Simulation summary

Compound & Space group & Functional & Result \\
\hline
Ag$_3$NbTe$_2$Se$_2$ & Cmm2 & r²SCAN & powder SHG coefficient 8.73 pm/V; largest second-harmonic generation d coefficient for all-parallel polarisations 13.6 pm/V; Miller's ratio 0.056 pm/V \\
MgHfO3 & R3c & r²SCAN & powder SHG coefficient 2.51 pm/V; largest second-harmonic generation d coefficient for all-parallel polarisations 5.59 pm/V; Miller's ratio 0.110 pm/V \\
Sr$_3$Ga$_3$Ge$_2$SbO$_{14}$ & P321 & r²SCAN & powder SHG coefficient 0.83 pm/V; largest second-harmonic generation d coefficient for all-parallel polarisations 1.20 pm/V; Miller's ratio 0.073 pm/V \\
ZnTiN$_2$ & I$\bar{4}$2d & r²SCAN & powder SHG coefficient 39.2 pm/V; largest second-harmonic generation d coefficient for all-parallel polarisations 53.5 pm/V; Miller's ratio 0.149 pm/V \\
Zn2GeSiN4 & I-4 & r²SCAN & powder SHG coefficient 3.87 pm/V; largest second-harmonic generation d coefficient for all-parallel polarisations 5.29 pm/V; Miller's ratio 0.053 pm/V \\
GeNb$_2$O$_6$ & Cc & r²SCAN & powder SHG coefficient 6.94 pm/V; largest second-harmonic generation d coefficient for all-parallel polarisations 16.2 pm/V; Miller's ratio 0.061 pm/V \\
Sr2CaWO6 & Pmmn & r²SCAN & powder SHG coefficient 0.00 pm/V; largest second-harmonic generation d coefficient for all-parallel polarisations 0.00 pm/V \\
As$_2$O$_3$ & P2$_1$ & r²SCAN & powder SHG coefficient 0.43 pm/V; largest second-harmonic generation d coefficient for all-parallel polarisations 0.81 pm/V; Miller's ratio 0.022 pm/V \\
AgAlP2Se6 & C2 & r²SCAN & powder SHG coefficient 52.8 pm/V; largest second-harmonic generation d coefficient for all-parallel polarisations 77.7 pm/V; Miller's ratio 0.174 pm/V \\
Zn$_3$GaRhO$_6$ & R3m & r²SCAN & powder SHG coefficient 2.63 pm/V; largest second-harmonic generation d coefficient for all-parallel polarisations 3.40 pm/V; Miller's ratio 0.040 pm/V \\
MgZnO$_2$ & Pna2$_1$ & r²SCAN & powder SHG coefficient 2.48 pm/V; largest second-harmonic generation d coefficient for all-parallel polarisations 5.64 pm/V; Miller's ratio 0.184 pm/V \\
ZnSiAsP & Cc & r²SCAN & powder SHG coefficient 56.3 pm/V; largest second-harmonic generation d coefficient for all-parallel polarisations 81.5 pm/V; Miller's ratio 0.072 pm/V \\
(H3O)LiSO4 & Pna21 & r²SCAN & powder SHG coefficient 0.25 pm/V; largest second-harmonic generation d coefficient for all-parallel polarisations 0.37 pm/V; Miller's ratio 0.134 pm/V \\
gamma-SeO2 & Pmc21 & r²SCAN & powder SHG coefficient 5.57 pm/V; largest second-harmonic generation d coefficient for all-parallel polarisations 8.69 pm/V; Miller's ratio 0.211 pm/V \\
MgGa$_2$GeN$_4$ & I$\bar{4}$2m & r²SCAN & powder SHG coefficient 4.24 pm/V; largest second-harmonic generation d coefficient for all-parallel polarisations 5.80 pm/V; Miller's ratio 0.060 pm/V \\
half-Heusler HfCoSb & F-43m & r²SCAN & powder SHG coefficient 26.5 pm/V; largest second-harmonic generation d coefficient for all-parallel polarisations 36.2 pm/V; index of refraction (n) 4.034; Miller's ratio 0.007 pm/V \\